{"formula": "clean Ru(0001)", "case": "reaction MoO2Cl2 → MoOCl2* + O* at a full inhibitor layer of butanal (bound by butanal → C4H7O* + ½ H2; 3.8 per nm²), A = 1.57 nm², P = 10 Pa", "xc": "transition-state theory on rev-vdW-DF2//r2SCAN+rVV10", "remark": "not checked against measurements; a higher saddle may lie on the way; an unconfirmed saddle; the inhibitors move aside, over an unknown barrier; the product can fall back, so it assumes a further step that takes 1 s; with estimated vibrations", "log10 of the net rate per site in s⁻¹, ignoring competing reactions (250 °C)": -3.1, "log10 of the net rate per site in s⁻¹, ignoring competing reactions (400 °C)": -5.5, "log10 of the net rate per site in s⁻¹, ignoring competing reactions (550 °C)": -6.9}
{"formula": "amorphous HfO2 with 6.7 OH per nm²", "case": "reaction [C8H17O3P]H* + HfCp(NMe2)3 → [C8H17O3P]Hf(C5H5)(NMe2)2* + HNMe2 (HfCp(NMe2)3 = (cyclopentadienyl)tris(dimethylamido)hafnium) at a full inhibitor layer of octylphosphonic acid (bound by OctPO3H2 + OH* → PC8H17O3* + H* + H2O; 5.0 per nm²), less one molecule per cell,, 1.19 nm² cell, gas at 10 Pa", "xc": "transition-state theory on ωB97M-V//r2SCAN+rVV10", "remark": "not checked against measurements; from a constrained structure, not a true saddle; one patch of a glass that a learned potential made; the final products' energy is unknown; the reference layer relaxed to a lower form; with estimated vibrations", "log10 of the net rate per site in s⁻¹, ignoring competing reactions (150 °C)": -49.4, "log10 of the net rate per site in s⁻¹, ignoring competing reactions (250 °C)": -41.3, "log10 of the net rate per site in s⁻¹, ignoring competing reactions (350 °C)": -35.8}
{"formula": "(2×1) oxygen-covered W(110) surface (½ ML in threefold sites)", "case": "reaction RuCp2 → Ru(C5H5)* + C5H5* (RuCp2 = bis(cyclopentadienyl)ruthenium), A = 1.13 nm², P = 10 Pa", "xc": "transition-state theory on rev-vdW-DF2//r2SCAN+rVV10", "remark": "this method missed its lab check on sticking probabilities; a lower path may exist; the saddle may be that of another motion; with estimated vibrations", "log10 of the rate constant of the reaction from the adsorbed state in s⁻¹ (250 °C)": -2.6}
{"formula": "amorphous MoO3 with 4.1 OH per nm² (a model of molybdenum's native oxide), carrying the product of Mo(MeCp)(CO)2(NO) → Mo(MeCp)(CO)(NO)* + CO", "case": "H2 adsorbed, slab cell with a surface area of 1.46 nm²", "xc": "transition-state theory on r2SCAN+rVV10", "remark": "not checked against measurements; one patch of a glass that a learned potential made; the precursor's own reaction is doubtful", "log10 of the rate constant of molecular desorption in s⁻¹ (350 °C)": 13.1, "log10 of the rate constant of molecular desorption in s⁻¹ (450 °C)": 13.1}
{"formula": "(NH2 + H)/Si(100)-(2×1) (1 NH2 and 1 H per dimer, all NH2 on the same side of the row)", "case": "reaction Si-H* + HfCp(NMe2)3 → Si-Hf(C5H5)(NMe2)2* + HNMe2 (HfCp(NMe2)3 = (cyclopentadienyl)tris(dimethylamido)hafnium), A = 1.18 nm², P = 10 Pa", "xc": "transition-state theory on HSE06-D3(BJ)//r2SCAN+rVV10", "remark": "r2SCAN+rVV10 missed its lab check on sticking probabilities; a lower path may exist; with estimated vibrations", "log10 of the rate constant of the reaction from the adsorbed state in s⁻¹ (250 °C)": 3.6}
{"formula": "disordered RuO2 adlayer on Ru(0001) with surface OH coverage of 3.8 per nm² (model of native RuOx on Ru)", "case": "reaction RuCpEt(CO)2 → Ru(C5H5)Et(CO)* + CO* (RuCpEt(CO)2 = dicarbonyl(cyclopentadienyl)(ethyl)ruthenium), slab cell with a surface area of 1.57 nm²", "xc": "RPBE//r2SCAN+rVV10", "remark": "r2SCAN+rVV10 missed its lab check on barriers; its electronic state is in doubt; one patch of a glass that a learned potential made", "activation barrier (from the adsorbed state) [eV]": 2.22, "transition-state energy (relative to the separated reactants) [eV]": 2.71}
{"formula": "SiOCH, modeled as methylated amorphous SiO2 with 2.8 Si-CH3 and 1.4 OH per nm²", "case": "bis(1-dimethylamino-2-propoxo)copper adsorbed on a full inhibitor layer of (dimethylamino)trimethylsilane (bound by SiMe3(NMe2) + H* → SiC3H9* + C2H7N; 0.7 per nm²), A = 1.45 nm², P = 10 Pa", "xc": "transition-state theory on ωB97M-V//r2SCAN+rVV10", "remark": "not checked against measurements; one patch of a glass that a learned potential made; the slab may have a lower form; with estimated vibrations", "log10 of the equilibrium fractional coverage by the intact molecule, ignoring reactions (250 °C)": -6.4}
{"formula": "bare TiN(100)", "case": "dicarbonyl(cyclopentadienyl)(ethyl)ruthenium adsorbed on a full inhibitor layer of butanethiol (bound by BuSH → C4H9S* + ½ H2; 5.6 per nm²), less one molecule per cell,, 1.78 nm² cell", "xc": "optB88-vdW//r2SCAN+rVV10", "remark": "not checked against measurements; its electronic state is in doubt; the reference layer relaxed to a lower form", "molecular adsorption energy (negative if bound) [eV]": -0.64}
{"formula": "wurtzite CoO(0001) with 5.7 bridging OH per nm² (a model of cobalt's native oxide), carrying the product of Mo(CO)6 → Mo(CO)5* + CO", "case": "reaction Mo(CO)5* + H2 → Mo(CO)4(H2)* + CO, 1.40 nm² cell", "xc": "r2SCAN+rVV10", "length of the new Mo-H bond in the product [Å]": 2.02}
{"formula": "clean Rh(111)", "case": "reaction Ru(EtCp)2 → C14H17Ru* + H* (by C-H scission; Ru(EtCp)2 = bis(ethylcyclopentadienyl)ruthenium), slab cell with a surface area of 0.99 nm²", "xc": "r2SCAN+rVV10", "remark": "not checked against measurements; r2SCAN+rVV10's magnetism here may be an artefact", "reaction energy (from the separated reactants to the adsorbed products, with the surface annealed) [eV]": -3.07}
{"formula": "amorphous Al2O3 with 7.2 OH per nm²", "case": "reaction Si2H6 → SiH2(SiH3)* + H* (with one of the surface's OH pulled off it and onto the Si, so that the unit has no bond to the surface), 1.11 nm² cell, gas at 10 Pa", "xc": "transition-state theory on r2SCAN+rVV10", "remark": "this method missed its lab check on sticking probabilities; a lower path may exist; a product has no bond to the surface, and might desorb; includes a surface proton's move; one patch of a glass that a learned potential made; the product can fall back, so it assumes a further step that takes 1 s; the saddle may be that of another motion; the slab has a lower form; with estimated vibrations", "log10 of the net rate per site in s⁻¹, ignoring competing reactions (150 °C)": -10.2, "log10 of the net rate per site in s⁻¹, ignoring competing reactions (250 °C)": -10.8, "log10 of the net rate per site in s⁻¹, ignoring competing reactions (350 °C)": -11.2, "log10 of the net rate per site in s⁻¹, ignoring competing reactions (450 °C)": -11.5}
{"formula": "amorphous Si3N4 functionalized with fluorine at 4.3 atoms/nm² and NH at 4.3 groups/nm²", "case": "reaction N-H* + Mo(PhEt)2 → N-Mo(PhEt)(PhEt·H)* (Mo(PhEt)2 = bis(ethylbenzene)molybdenum), slab cell with a surface area of 1.16 nm²", "xc": "HSE06-D3(BJ)//r2SCAN+rVV10", "remark": "not checked against measurements; a structure isn't fully relaxed; its edge-sharing tetrahedra may be unusually reactive; one patch of a glass that a learned potential made; the slab has a lower form", "reaction energy (from the separated reactants to the adsorbed products) [eV]": 0.20}